{"formula": "TaMo6", "sg": "R-3", "case": "(11-20) surface, 11.8 Å film", "xc": "DFT (PBEsol)", "surface energy [J/m²]": 3.40}